{"compound": "bare Cu2O (111) substrate", "system": "surface Cu atom (bonded to O, and to N of the adsorbate; 0.4 Å below the adsorbate-free surface's top heavy atom) beside reacted SiH3(NiPr2) (split into C6H16NSi (on Cu and O) and H (on Cu)), areal coverage of 0.81 per square nanometer", "method": "r²SCAN ΔSCF on r²SCAN+rVV10 geometries", "remark": "its lab check passed, but had no case like this; another termination may be more stable; the surface is metastable, as it has a lower form; includes a rearrangement of the slab; other products may be lower; less sure for a transition metal in a compound", "core-level Cu 2p3/2 binding-energy shift (relative to the substrate's own line) [eV]": 0.51, "initial-state part of the Cu 2p3/2 shift (relative to the substrate's own line) [eV]": -0.14, "final-state (screening) part of the Cu 2p3/2 shift (relative to the substrate's own line) [eV]": 0.65}